Simulation summary

CaAuIn2 (Cmcm) by r²SCAN → rms displacement of Ca along the a axis at 298 K 0.107 Å, rms vibrational amplitude of Ca in the b direction at 298 K 0.103 Å, root-mean-square displacement of calcium along the c axis at 298 K 0.125 Å, rms displacement of Au along the a axis at 298 K 0.095 Å, rms vibrational amplitude of Au in the b direction at 298 K 0.106 Å, root-mean-square displacement of gold along the c axis at 298 K 0.109 Å